Simulation summary

amorphous mixed oxide of indium, gallium and zinc in the atomic proportions 2:2:1, O atom (bonded to 1 In and 2 Zn; 3.81 Å from the defect) at interstitial H (charge -1; as a hydroxyl; nearest metals Ga at 2.4 Å, In at 2.6 Å, In at 2.7 Å, In at 3.2 Å and In at 3.2 Å) / HSE06 on r2SCAN geometries (remark: such values missed their lab check; a learned potential made the glass; metals trap two of the electrons, and in HSE06 such forms are almost never as stable as charge +1; includes a lasting rearrangement of the glass) / electric quadrupole coupling constant C_Q of the O-17 nucleus: 4.28 MHz
monoclinic HfO₂ (P2₁/c, monoclinic), silicon substitutional on hafnium next to a nitrogen substitutional on oxygen, charge 0, spin 1/2, on the O site with 4 Hf at a mean 2.20 Å, about C1 symmetry, nucleus: O with 3 Hf at 2.04 to 2.12 Å, 3.16 Å from the atom with the most spin / PBEsol on HSE06 geometries (remark: this charge is never the stable one) / a_iso(¹⁷O): -1.91 MHz / axial component of the ¹⁷O hyperfine tensor, (A∥ − A_iso)/2: -2.54 MHz / CQ(¹⁷O): -0.58 MHz / site spin magnetisation (Voronoi-cell integration): 0.017 electrons
Ti + Sr system (two neutral atoms in free space), lowest electronic state found, relative to the separated-atom limit / scalar-relativistic ωB97M-V (remark: not checked against measurements) / interatomic potential energy U(r) at r = 0.25 Å: 8860.0 eV / interatomic potential energy U(r) at r = 0.3 Å: 5835.8 eV / interatomic potential energy U(r) at r = 0.35 Å: 4040.7 eV / interatomic potential energy U(r) at r = 0.4 Å: 2770.3 eV / interatomic potential energy U(r) at r = 0.45 Å: 1964.1 eV / interatomic potential energy U(r) at r = 0.5 Å: 1441.4 eV
α-Ga₂O₃, arsenic substitutional on gallium, N_defect = 1e20 cm^-3, charge state +2, free-carrier scattering omitted / PBEsol (partly with r2SCAN force constants) + T-matrix and Boltzmann transport (remark: the same calculation in r2SCAN missed its lab check on dopants that give free carriers) / average mass-only phonon-defect scattering rate at 1.5 THz: 0.0017 ns⁻¹ / average mass-only phonon-defect scattering rate at 2 THz: 0.0060 ns⁻¹ / average mass-only phonon-defect scattering rate at 3 THz: 0.052 ns⁻¹ / average mass-only phonon-defect scattering rate at 4 THz: 0.41 ns⁻¹ / average mass-only phonon-defect scattering rate at 6 THz: 0.54 ns⁻¹ / average mass-only phonon-defect scattering rate at 8 THz: 0.64 ns⁻¹